the silyl-transfer reaction MoI₄ + Si₂H₆ → Mo(SiH₃)I₃ + SiH₃I in the gas phase was studied in r2SCAN-D4 on a saddle from the learned potential OrbMol-v2 (remark: not checked against measurements; DFT didn't confirm this saddle), where its triplet transition-state electronic energy versus separated reactants equals 91.7 kJ/mol.
Within PBE0-D3(BJ) on a saddle from the learned potential OrbMol-v2, the exchange reaction IrH₃F₃(g) + SiH₄(g) → IrH₄F₂(g) + SiH₃F(g) (remark: not checked against measurements; DFT didn't confirm this saddle; a species has a lower, rearranged form; strong spin-orbit coupling is left out; a species is a high-lying quartet, not what would really form) is found to have a transition-state electronic energy relative to the separated reactants (quartet path, step 2 of 2) of -29.4 kJ/mol.
the bimolecular gas-phase insertion step SiF₂ + RuCl₄ → Ru(SiClF₂)Cl₃ was studied in r2SCAN-D4 on a saddle from the learned potential OrbMol-v2 (remark: not checked against measurements; DFT didn't confirm this saddle; a ground state's spin is unsure), where its electronic energy change from the separated reactants to the transition structure on the singlet potential energy surface equals -17.0 kJ/mol.
Within ωB97M-V on a saddle from the learned potential OrbMol-v2, the exchange reaction Ru(CH₃)F₄(g) + Al(CH₃)₃(g) → Ru(CH₃)₂F₃(g) + Al(CH₃)₂F(g) (remark: not checked against measurements; DFT didn't confirm this saddle) is found to have a transition-state electronic energy relative to the separated reactants (quartet path) of -122.0 kJ/mol.
Within PW6B95-D3(BJ) on a saddle from the learned potential OrbMol-v2, the gas-phase ligand exchange RhH(CO)4 + Zn(C2H5)2 → Rh(C2H5)(CO)4 + ZnH(C2H5) (remark: not checked against measurements; DFT didn't confirm this saddle) is found to have an electronic energy change from the separated reactants to the transition structure on the singlet potential energy surface of 201.5 kJ/mol.
the gas-phase ligand exchange Rh(acac)(cod) + AlH(CH3)2 → RhH(cod) + Al(acac)(CH3)2 (acac: acetylacetonate, cod: 1,5-cyclooctadiene) was studied in PBE0-D3(BJ) on a saddle from the learned potential OrbMol-v2 (remark: not checked against measurements; DFT didn't confirm this saddle), where its electronic energy of the transition state for step 2 of 2 on the singlet pathway relative to the separated reactants equals -121.0 kJ/mol.
Within PBE0-D3(BJ) on a saddle from the learned potential OrbMol-v2, the exchange reaction RuHF₄(g) + BH₃(g) → RuH₂F₃(g) + BH₂F(g) (remark: not checked against measurements; DFT didn't confirm this saddle) is found to have a transition-state electronic energy relative to the separated reactants (doublet path, step 2 of 2) of -44.6 kJ/mol.
Within r2SCAN-D4 on a saddle from the learned potential OrbMol-v2, the gas-phase silylation NbCp(CO)4 + SiH4 → Nb(SiH3)(CO)4 + CpH (remark: not checked against measurements; DFT didn't confirm this saddle) is found to have an electronic energy change from the separated reactants to the transition structure on the singlet potential energy surface of 292.6 kJ/mol.